compound	case	functional	average Ce–NH3 bond length [Å]	average Ce–OH bond length [Å]	mean Ce–O(water) bond distance [Å]	number of hydrogen bonds donated to outer-sphere water molecules	number of hydrogen bonds accepted from outer-sphere water molecules
aqueous [Ce(NH<sub>3</sub>)(OH)(H<sub>2</sub>O)<sub>7</sub>]³⁺ ion	capped square antiprismatic, singlet	B3LYP-D4/C-PCM with 12 explicit outer waters	2.589	2.065	2.546	13	2